Computed values

r2SCAN run on MnFeCoSi [F-43m] (remark: the crystal is unstable) finished: energy given off on taking up F2 = 10.73 eV per molecule
r2SCAN run on ZrMoGe [Pnma] finished: energy given off on taking up F2 = 9.29 eV per molecule, mass that the first step takes up as F2 = 29.3 %
r2SCAN run on Hf9Re4Fe [P6_3/mmc] finished: energy given off on taking up F2 = 10.10 eV per molecule, mass that the first step takes up as F2 = 20.5 %